1. amorphous InGaZnO4 cooled from the melt at 3 K/ps, Zn atom (with a share of the trapped electrons; neighbours O at 1.94, 2.08 and 2.32 Å; H at 1.75 Å; nearest metal Ga at 2.53 Å; 1.33 Å from the defect) at an O vacancy holding one H (charge -1; as H on metal; the missing O was bonded to 1 In, 1 Ga and 2 Zn; nearest metals Zn at 1.3 Å, Ga at 1.9 Å, Zn at 1.9 Å, In at 2.6 Å and Ga at 3.2 Å): LAK ΔSCF on r2SCAN geometries (remark: not checked against measurements; a learned potential made the glass; it may ionize in a larger cell; metals trap two of the electrons, and in HSE06 such forms are almost never as stable as charge +1; without the cell's charged background, about 0.2 eV higher per unit of positive charge) zinc 2p core-level binding energy minus its mean value in the film without defects -0.10 eV
2. zinc-blende ZnS [F-43m], vacancy of S, charge +2, atom: Zn with 3 S at 2.25 Å, 2.9 Å from the defect: PBEsol ΔSCF on r2SCAN geometries (remark: such values missed their lab check, which had only other elements) binding-energy shift of the Zn 2p photoemission peak from its position in the defect-free material 1.29 eV
3. α-Al2O3 [R-3c], Zn on Al's site next to Zr on Al's site, charge 0, atom: Zn with 6 O at 1.91 to 2.30 Å, part of the defect: PBEsol ΔSCF on r2SCAN geometries (remark: such values missed their lab check, which had only other elements) Zn 2p XPS chemical shift vs. Zn on the Al site (q = -1) 0.68 eV
4. zinc monoselenide, H_i-H_i associate, charge 0, atom: Zn with 4 Se at 2.44 to 2.46 Å, 4.6 Å from the defect: r2SCAN ΔSCF (remark: such values missed their lab check, which had only other elements) binding-energy shift of the Zn 2p photoemission peak from its position in the defect-free material -0.02 eV, initial-state component of the zinc 2p XPS chemical shift, referenced to the defect-free host -0.02 eV, screening contribution to the Zn 2p binding-energy shift with respect to the pristine crystal 0.00 eV
5. amorphous In-Ga-Zn oxide (In:Ga:Zn = 2:1:3), Zn atom (neighbours O at 1.95, 1.96 and 2.00 Å; H at 1.66 Å; nearest metal Zn at 2.76 Å; 1.66 Å from the defect) at an O vacancy holding one H (charge +1; as H on metal; the missing O was bonded to 1 Ga and 3 Zn; nearest metals Zn at 1.8 Å, Zn at 2.0 Å, Zn at 2.3 Å, Ga at 2.9 Å and Zn at 3.4 Å): HSE06 ΔSCF on r2SCAN geometries (remark: not checked against measurements; a learned potential made the glass; without the cell's charged background, about 0.2 eV higher per unit of positive charge) zinc 2p core-level binding energy minus its mean value in the film without defects -0.21 eV
6. amorphous In-Zn-O with In:Zn = 1:5, Zn atom (neighbours O at 1.95, 1.98 and 1.99 Å; H at 1.61 Å; nearest metal Zn at 2.82 Å; 1.61 Å from the defect) at interstitial H (charge -1; as H on metal; nearest metals Zn at 1.6 Å, Zn at 1.7 Å, Zn at 2.4 Å, Zn at 2.5 Å and In at 3.1 Å): r2SCAN ΔSCF (remark: not checked against measurements; a learned potential made the glass; usually not the lowest form at this charge; without the cell's charged background, about 0.2 eV higher per unit of positive charge) zinc 2p core-level binding energy minus its mean value in the film without defects -0.06 eV
7. amorphous InGaZnO_x (In/Ga/Zn molar ratio 1/3/6), Zn atom (with a share of the trapped electrons; neighbours O at 1.99, 2.05 and 2.11 Å; nearest metal Ga at 2.41 Å; 4.47 Å from the defect) at an O vacancy holding one H (charge -1; as H on metal; the missing O was bonded to 1 Ga and 3 Zn; nearest metals Ga at 1.8 Å, Zn at 2.0 Å, Zn at 2.0 Å, Zn at 2.6 Å and In at 3.3 Å): LAK ΔSCF on r2SCAN geometries (remark: not checked against measurements; a learned potential made the glass; it may ionize in a larger cell; metals trap two of the electrons, and in HSE06 such forms are almost never as stable as charge +1; without the cell's charged background, about 0.2 eV higher per unit of positive charge) zinc 2p core-level binding energy minus its mean value in the film without defects -0.28 eV
8. amorphous InGaZnO_x (In/Ga/Zn molar ratio 1/1/2), Zn atom (neighbours O at 1.94, 1.97 and 2.06 Å; H at 1.85 Å; nearest metal In at 2.97 Å; 1.85 Å from the defect) at an O vacancy holding one H (charge -1; as H on metal; the missing O was bonded to 2 In and 2 Zn; nearest metals Zn at 1.7 Å, Zn at 2.0 Å, In at 2.1 Å, In at 2.1 Å and In at 3.1 Å): HSE06 ΔSCF on r2SCAN geometries (remark: not checked against measurements; a learned potential made the glass; it may ionize in a larger cell; metals trap two of the electrons, and in HSE06 such forms are almost never as stable as charge +1; without the cell's charged background, about 0.2 eV higher per unit of positive charge) zinc 2p core-level binding energy minus its mean value in the film without defects 0.58 eV
9. amorphous Ga-Zn-O with Ga:Zn = 1:5, Zn atom (neighbours O at 1.91, 1.98, 2.01 and 2.10 Å; nearest metal Zn at 2.71 Å; 2.88 Å from the defect) at interstitial H (charge +1; as a hydroxyl; nearest metals Zn at 2.4 Å, Zn at 2.5 Å, Zn at 2.5 Å, Zn at 2.6 Å and Zn at 2.8 Å): HSE06 ΔSCF on r2SCAN geometries (remark: not checked against measurements; a learned potential made the glass; includes a lasting rearrangement of the glass; without the cell's charged background, about 0.2 eV higher per unit of positive charge) zinc 2p core-level binding energy minus its mean value in the film without defects 0.18 eV
10. amorphous InGaZnO_x (In/Ga/Zn molar ratio 1/1/4), Zn atom (with a share of the trapped electrons; neighbours O at 1.98, 2.04 and 2.13 Å; nearest metal Ga at 2.56 Å; 1.64 Å from the defect) at an O vacancy with one H 2.1 Å away (charge -1; as H on metal; the missing O was bonded to 1 Ga and 2 Zn; the metals nearest to the vacant site are Ga at 1.5 Å, Zn at 1.6 Å, Zn at 1.9 Å, Ga at 3.3 Å and Zn at 3.4 Å): r2SCAN ΔSCF (remark: not checked against measurements; a learned potential made the glass; it may ionize in a larger cell; metals trap two of the electrons, and in HSE06 such forms are almost never as stable as charge +1; without the cell's charged background, about 0.2 eV higher per unit of positive charge) zinc 2p core-level binding energy minus its mean value in the film without defects 0.17 eV
11. amorphous Ga-Zn-O with Ga:Zn = 1:2, Zn atom (with a share of the trapped electrons; neighbours O at 2.02, 2.07 and 2.17 Å; nearest metal Zn at 2.40 Å; 3.74 Å from the defect) at interstitial H (charge -1; as a hydroxyl; nearest metals Ga at 2.4 Å, Ga at 2.5 Å, Zn at 2.8 Å, Ga at 2.8 Å and Zn at 3.3 Å): r2SCAN ΔSCF (remark: not checked against measurements; a learned potential made the glass; it may ionize in a larger cell; metals trap two of the electrons, and in HSE06 such forms are almost never as stable as charge +1; includes a lasting rearrangement of the glass; without the cell's charged background, about 0.2 eV higher per unit of positive charge) zinc 2p core-level binding energy minus its mean value in the film without defects -0.51 eV
12. amorphous InGaZnO_x (In/Ga/Zn molar ratio 5/1/3), Zn atom (neighbours O at 1.90, 2.00 and 2.05 Å; H at 1.62 Å; nearest metal In at 2.75 Å; 1.62 Å from the defect) at an O vacancy holding one H (charge -1; as H on metal; the missing O was bonded to 3 In and 1 Zn; nearest metals In at 2.0 Å, In at 2.0 Å, Zn at 2.3 Å, In at 2.5 Å and In at 3.7 Å): LAK ΔSCF on r2SCAN geometries (remark: not checked against measurements; a learned potential made the glass; it may ionize in a larger cell; metals trap two of the electrons, and in HSE06 such forms are almost never as stable as charge +1; without the cell's charged background, about 0.2 eV higher per unit of positive charge) zinc 2p core-level binding energy minus its mean value in the film without defects -0.56 eV